Computed values

Within HSE, a Ge vacancy near the interface between SiO2 and relaxed Si0.25Ge0.75(001) (9.0 Å from interface 2 on the Si0.25Ge0.75 side, at a site with 3 Ge and 1 Si nearest neighbours) (remark: one site in one model; one charge is only metastable; not converged with the cell's size; this method missed its lab check) is found to have an E(-3/-4) − E_V, with E_V of amorphous SiO2 of 5.56 eV and a conduction band minimum of amorphous SiO2 minus the (-3/-4) charge transition level of 1.91 eV.
Si-on-C substitution near the interface of a nitrided SiO2 layer on 4H-SiC(11-20) (4H-SiC region, 2.1 Å from interface no. 2, 4 Si in the site's first coordination shell) was studied in HSE (remark: one site in one model; this method missed its lab check), where its E(+1/0) − E_V, with E_V of amorphous SiO2 equals 2.88 eV and its conduction band minimum of amorphous SiO2 minus the (+1/0) charge transition level equals 4.60 eV.
N-on-O substitution near the SiO2/polar GaN interfaces (GaN(000-1) N-face/amorphous SiO2, interface 2, 2.0 Å into the SiO2, site with 1 Ga + 1 Si nearest neighbours) was studied in HSE (remark: one site in one model; this method missed its lab check), where its E(+1/0) − E_V, with E_V of amorphous SiO2 equals 2.56 eV, its conduction band minimum of amorphous SiO2 minus the (+1/0) charge transition level equals 4.92 eV, its ε(0/-1) − E_VBM, GaN equals 1.97 eV, its depth of the (0/-1) level below the GaN conduction band minimum equals 1.24 eV, its E(0/-1) − E_V, with E_V of amorphous SiO2 equals 3.01 eV and its conduction band minimum of amorphous SiO2 minus the (0/-1) charge transition level equals 4.46 eV.